crystal & symmetry & theory & vibrational free energy at 50 K [meV atom⁻¹] & vibrational free energy at 100 K [meV atom⁻¹] & vibrational free energy at 200 K [meV atom⁻¹] & vibrational free energy at 298 K [meV atom⁻¹] & vibrational free energy at 600 K [meV atom⁻¹] & vibrational free energy at 1000 K [meV atom⁻¹] \\
\hline
USrO$_{4}$ & R-3m, #166 & r2SCAN & 59 & 58 & 48 & 29 & -64 & -243 \\